Task: estimate the r²SCAN result for Hf9Si8N16 in P31m.
Answer: ΔE$_{f}$ -1.40 eV atom⁻¹

Task: estimate the r²SCAN result for AgBaNaSiO$_{4}$ in P$\bar{4}$2c, tetragonal.
Answer: mass per unit volume 5.21 g/cm3 and cohesive energy E$_{c}$ 5.09 eV atom⁻¹

Task: estimate the r²SCAN result for the (11-20) surface of Sc3Pd2Pt6Sn4 in R-3m.
Answer: surface energy 0.93 J/m²

Task: estimate the the study of a defect in HSE06 (with r2SCAN's lattice and size correction) result for a Cu substitutional on Zn (Cu$_{\mathrm{Zn}}$) in AlZnPS in P3m1, trigonal.
Answer: HSE06 defect acceptor level above the VBM 0.60 eV and depth of the deepest CTL from the closest band edge (HSE06 hybrid functional) 0.60 eV

Task: estimate the r2SCAN+rVV10 result for In$_{2}$Zr$_{2}$Si$_{3}$Te in Cmcm, orthorhombic.
Answer: bulk modulus B$_{0}$ 74 GPa

Experiment gives Mg2GeO4 (spinel, Fd-3m) an optical gap of 5.1 eV (film, spectroscopic ellipsometry).
Q: What does HSE give for Mg$_{2}$GeO$_{4}$ (magnesium orthogermanate) in Imma, orthorhombic?
A: The calculated direct band gap is 4.92 eV and the calculated electronic band gap E$_{g}$ with SOC included is 4.92 eV.

Q: What does r2SCAN+U give for Rb2Ba4Mn5TeO18 in P-3m1?
A: The mass per unit volume is 5.43 g/cm3 and the formation energy with respect to competing phases is 34 meV/atom.

Q: What does the RPA on parting layers (on PBEsol's orbitals, with r2SCAN+rVV10's spacing and relaxation) give for SnBeF$_{4}$ in R3, rhombohedral?
A: The E$_{exf}$ (RPA) is 81.1 meV/Å².

Task: estimate the r²SCAN result for Au$_{2}$Hf$_{3}$N$_{2}$ in R$\bar{3}$m, rhombohedral.
Answer: mass per unit volume 15.08 g/cm3, formation energy with respect to competing phases 130 meV/atom, cohesive energy E$_{c}$ 6.29 eV atom⁻¹ and D(E$_{F}$) 0.40 per eV per atom

Q: What does r²SCAN give for InTlPt$_{2}$ in P$\bar{6}$m2, hexagonal?
A: The ΔE$_{f}$ is -0.40 eV atom⁻¹.

Task: estimate the r²SCAN result for zincblende gallium(III) nitride(110) in F$\bar{4}$3m, cubic.
Answer: surface energy 2.02 J/m²

Task: estimate the r²SCAN result for SnGaInZnN$_{4}$ in I$\bar{4}$, tetragonal.
Answer: bulk modulus B$_{0}$ 159 GPa